[LDA] Sn2Ge2SeTe3 [Cm], +1.6% uniaxial strain along [001]: calculated smallest direct gap = 0.352 eV